KCr4VSe8 (space group P-1); r2SCAN; K 3p orbital occupancy per atom 6.0; occupied K 3p band centre relative to the VBM -14.74 eV; Cr 3d orbital occupancy per atom 4.7; occupied Cr 3d band centre relative to the VBM -2.47 eV; V 3d orbital occupancy per atom 3.7; occupied V 3d band centre relative to the VBM -1.86 eV